Task: estimate the r2SCAN meta-GGA result for the Sc2Ni6Si (100) surface (C2/m) (film thickness 8.3 Å).
Answer: ⟨d_NN⟩ 2.334 Å, slab thickness between the outermost nuclei 6.553 Å and shortest interatomic distance 2.206 Å

Q: What does DFT-LDA give for PtPd3Te5Se3 (P1) (remark: doubtful: it includes the strain energy of another functional's geometry)?
A: The mixing enthalpy with respect to C2/m PtPd3Te8 and C2/m PtPd3Se8 is 5.487 meV atom⁻¹.

Q: What does r2SCAN meta-GGA give for the (0001) surface of Ta2Mo3 (R-3m) (9.3 Å film)?
A: The ⟨d_NN⟩ is 2.648 Å, the slab thickness between the outermost nuclei is 7.938 Å and the shortest interatomic distance is 2.544 Å.

Task: estimate the HSE06 hybrid DFT result for Lu4Hf3O12 (P-1).
Answer: volume per atom 12.7 Å3/atom

Task: estimate the DFT (PBEsol) result for the (0001) surface of MnCo3 (R-3m) (3.9 Å film).
Answer: N(E) within ~0.2 eV of E_F 1.146 states/eV per atom and spin polarization near E_F -45.64 %

Task: estimate the DFT-LDA result for the Al5As2Sb3 (11-20) surface (R3m) (film thickness 4.2 Å).
Answer: EA 3.85 eV

Task: estimate the HSE06 hybrid DFT result for a neutral native Pd interstitial (Pd_i) in YPtPdIn (P63mc) (32-site supercell).
Answer: N(E) within ~0.4 eV of E_F 0.433 states/eV per atom

Task: estimate the HISS result for the Rb2CuAuCl2Br4 (100) surface (I4/mmm) (film thickness 14.8 Å) (remark: doubtful: it includes the strain energy of another functional's geometry).
Answer: surface energy γ 0.11 J m⁻²

Task: estimate the r2SCAN meta-GGA result for a Pd substitutional on Co (PdCo) in CoNiSi4 (Pmmn) (substitution level 1/4) (remark: doubtful).
Answer: substitution energy E_sub 1.03 eV

Task: estimate the SOGGA result for a Ru substitutional on Rh (RuRh) in Sc4RhNi2Zn (R-3m) (substitution level 1/4).
Answer: substitution energy E_sub 0.72 eV

Task: estimate the DFT (PBEsol) result for a neutral Zr-site vacancy (VZr) in ZrNbW4 (F-43m) (24-atom supercell, referenced to the pure elements).
Answer: E_form 5.60 eV

Task: estimate the DFT-LDA result for Ti4P5 (I4/m).
Answer: calculated energy band gap 0.00 eV

Q: What does r²SCAN+D3(BJ) give for a Se substitutional on Br (SeBr) in C2NH8Br (P21/m) (substitution level 1/4)?
A: The total spin magnetic moment of the cell is 1 Bohr magnetons and the maximum site-projected spin moment is 0.505 Bohr magnetons.

Q: What does r2SCAN meta-GGA give for a rubidium substitutional on potassium (site 1 of 2) in K₂TlAsCl₆ (#146) (on 1 of 6 sublattice sites)?
A: The cell parameter a is 7.621 Å, the c is 18.66 Å, the doped-site bond distance d_avg, averaged over the 6 nearest neighbours is 3.414 Å and the relative change in mean atomic volume is -0.251 %.

Task: estimate the HISS result for a Cd substitutional on In (CdIn) in damiaoite (PtIn2) (substitution level 1/16).
Answer: N(E) within ~0.4 eV of E_F 0.342 states/eV per atom

Task: estimate the r2SCAN meta-GGA result for a Cd substitutional on Hg (CdHg) in Ca2HgSn (Fm-3m) (substitution level 1/8).
Answer: substitution energy E_sub 0.49 eV